We ran r2SCAN+DMFT at 600 K with a fixed double counting, paramagnetic on Co3Ni4Pt (Pmmm, No. 47) and found that its largest instantaneous local magnetic moment along one axis from DMFT is 1.64 μB and its largest persistent on-site moment along one axis in the paramagnetic DMFT solution is 0.95 μB. When Mg4VO5 (I4/m) is calculated with PBEsol+DMFT at 600 K, paramagnetic, the largest instantaneous local magnetic moment along one axis from DMFT is 2.99 μB, the largest persistent on-site moment along one axis in the paramagnetic DMFT solution is 2.92 μB and the DMFT band gap in the paramagnetic phase is 3.5 eV. When Ag4Cu5O10 (C2/m, No. 12) is calculated with r2SCAN+DMFT at 600 K, paramagnetic, the largest instantaneous local magnetic moment along one axis from DMFT is 1.01 μB, the largest persistent on-site moment along one axis in the paramagnetic DMFT solution is 0.49 μB and the Eg (DMFT, paramagnetic) is 0.0 eV. We ran PBEsol+DMFT at 600 K, paramagnetic on MgV2S3 (R-3c, No. 167) and found that its largest instantaneous local magnetic moment along one axis from DMFT is 3.03 μB, its largest persistent on-site moment along one axis in the paramagnetic DMFT solution is 2.88 μB and its DMFT band gap in the paramagnetic phase is 1.4 eV. We ran PBEsol+DMFT at 600 K, paramagnetic on KBa2RuNb2O9 (P6_3/mmc, No. 194) and found that its largest instantaneous local magnetic moment along one axis from DMFT is 1.30 μB, its largest persistent on-site moment along one axis in the paramagnetic DMFT solution is 0.12 μB and its Eg (DMFT, paramagnetic) is 0.0 eV. We ran r2SCAN+DMFT at 600 K, paramagnetic on Sr4Mo3O10 (I4/mmm, No. 139) and found that its largest instantaneous local magnetic moment along one axis from DMFT is 1.80 μB, its largest persistent on-site moment along one axis in the paramagnetic DMFT solution is 0.67 μB and its Eg (DMFT, paramagnetic) is 0.0 eV. We ran PBEsol+DMFT at 600 K, paramagnetic on AlVO(BO3) (Pnma, No. 62) and found that its largest instantaneous local magnetic moment along one axis from DMFT is 3.00 μB, its largest persistent on-site moment along one axis in the paramagnetic DMFT solution is 2.92 μB and its DMFT band gap in the paramagnetic phase is 2.1 eV. We ran PBEsol+DMFT at 600 K, paramagnetic on ScVN2 (P63/mmc) and found that its largest instantaneous local magnetic moment along one axis from DMFT is 1.69 μB, its largest persistent on-site moment along one axis in the paramagnetic DMFT solution is 0.00 μB and its Eg (DMFT, paramagnetic) is 0.0 eV. We ran PBEsol+DMFT at 600 K, paramagnetic on BeMnO2 (Pca21) and found that its largest instantaneous local magnetic moment along one axis from DMFT is 4.83 μB, its largest persistent on-site moment along one axis in the paramagnetic DMFT solution is 4.81 μB and its DMFT band gap in the paramagnetic phase is 4.0 eV. When DyCrTeO6 (P-31c, No. 163) is calculated with PBEsol+DMFT at 600 K, paramagnetic (remark: 4f moments left out; 4f levels left out), the largest instantaneous local magnetic moment along one axis from DMFT is 3.07 μB, the largest persistent on-site moment along one axis in the paramagnetic DMFT solution is 2.90 μB and the DMFT band gap in the paramagnetic phase is 2.9 eV. When infinite-layer SrFeO2 (P4/mmm) is calculated with PBEsol+DMFT at 600 K, paramagnetic, the largest instantaneous local magnetic moment along one axis from DMFT is 3.85 μB, the largest persistent on-site moment along one axis in the paramagnetic DMFT solution is 3.81 μB and the DMFT band gap in the paramagnetic phase is 1.1 eV. When SnV3O9 (Cc, No. 9) is calculated with r2SCAN+DMFT at 600 K, paramagnetic, the largest instantaneous local magnetic moment along one axis from DMFT is 1.57 μB and the largest persistent on-site moment along one axis in the paramagnetic DMFT solution is 0.82 μB. We ran PBEsol+DMFT at 600 K, paramagnetic on BiFeO3 (P4mm) and found that its largest instantaneous local magnetic moment along one axis from DMFT is 4.70 μB, its largest persistent on-site moment along one axis in the paramagnetic DMFT solution is 4.67 μB and its DMFT band gap in the paramagnetic phase is 2.0 eV. We ran r2SCAN+DMFT at 600 K, paramagnetic on V2SiO4 (Pmma, No. 51) and found that its largest instantaneous local magnetic moment along one axis from DMFT is 2.99 μB, its largest persistent on-site moment along one axis in the paramagnetic DMFT solution is 2.93 μB and its DMFT band gap in the paramagnetic phase is 2.7 eV. We ran PBEsol+DMFT at 600 K, paramagnetic on orthorhombic La2CoO4 (Cmce) and found that its largest instantaneous local magnetic moment along one axis from DMFT is 2.86 μB, its largest persistent on-site moment along one axis in the paramagnetic DMFT solution is 2.80 μB and its DMFT band gap in the paramagnetic phase is 1.7 eV. We ran r2SCAN+DMFT at 600 K, paramagnetic on ZrNbO4 (P-1, No. 2) and found that its largest instantaneous local magnetic moment along one axis from DMFT is 1.56 μB, its largest persistent on-site moment along one axis in the paramagnetic DMFT solution is 0.80 μB and its Eg (DMFT, paramagnetic) is 0.0 eV. When Co3B7O13I (R3c, No. 161) is calculated with PBEsol+DMFT at 600 K, paramagnetic, the largest instantaneous local magnetic moment along one axis from DMFT is 2.93 μB, the largest persistent on-site moment along one axis in the paramagnetic DMFT solution is 2.90 μB and the DMFT band gap in the paramagnetic phase is 4.8 eV. We ran r2SCAN+DMFT at 600 K, paramagnetic on nickel metaborate (C2/c, No. 15) and found that its largest instantaneous local magnetic moment along one axis from DMFT is 1.92 μB, its largest persistent on-site moment along one axis in the paramagnetic DMFT solution is 1.89 μB and its DMFT band gap in the paramagnetic phase is 6.0 eV. We ran PBEsol+DMFT at 600 K, paramagnetic on Ca4RuO6 (R-3c, No. 167) and found that its largest instantaneous local magnetic moment along one axis from DMFT is 2.04 μB, its largest persistent on-site moment along one axis in the paramagnetic DMFT solution is 1.67 μB and its DMFT band gap in the paramagnetic phase is 0.5 eV. We ran PBEsol+DMFT at 600 K, paramagnetic on RbFe(CO3)2 (R-3, No. 148) and found that its largest instantaneous local magnetic moment along one axis from DMFT is 4.75 μB, its largest persistent on-site moment along one axis in the paramagnetic DMFT solution is 4.70 μB and its DMFT band gap in the paramagnetic phase is 4.4 eV. When CaCu3O4 (Pm-3n) is calculated with r2SCAN+DMFT at 600 K, paramagnetic, the largest instantaneous local magnetic moment along one axis from DMFT is 0.92 μB and the largest persistent on-site moment along one axis in the paramagnetic DMFT solution is 0.79 μB.